[PBEsol] asymmetric 46.4° grain boundary (12 -11 5)/(16 -3 -5) (Σ29) in fcc Cu (remark: not checked against measurements): GB energy = 0.95 J m⁻²
[PBEsol] Σ25(710) symmetric tilt grain boundary about the [001] axis in body-centered cubic tungsten (remark: the same calculation in r2SCAN missed its lab check): GB energy = 2.144 J m⁻²
[PBEsol] the Σ67 (972)[-111] symmetric tilt grain boundary in fcc Rh (remark: the same calculation in r2SCAN missed its lab check): GB energy = 1.716 J m⁻²
[r2SCAN] Σ31 (651)[-111] symmetric tilt grain boundary in bcc Ta (remark: this method missed its lab check; may depend on the cell's size): GB energy = 1.076 J m⁻², grain boundary excess volume per unit area = 0.08 angstrom
[RPBE] asymmetric 19.1° tilt grain boundary about [0001], (2 -3 1 0)/(1 -1 0 0) in hcp Ru (remark: not checked against measurements): GB energy = 1.84 J m⁻²
[RPBE] Σ9 (111)/(-1-15)[1-10] asymmetric tilt grain boundary in bcc Mo (remark: the same calculation in r2SCAN missed its lab check): GB energy = 2.027 J m⁻²
[PBEsol] Σ13 (31-40)[0001] symmetric tilt grain boundary in hcp Re (remark: the same calculation in r2SCAN missed its lab check): GB energy = 1.795 J m⁻²
[RPBE] the Σ31 (7-32)[11-2] symmetric tilt grain boundary in CsCl-type RhAl (remark: not checked against measurements): GB energy = 1.385 J m⁻²